1. RuAl (CsCl prototype), Σ5 (310)[001] symmetric tilt GB, Cu on Al site, 1 solute atom per 0.84 nm²: RPBE (remark: not checked against measurements) solute binding energy at the most stable site relative to a substitutional site in bulk RuAl, negative if bound -0.87 eV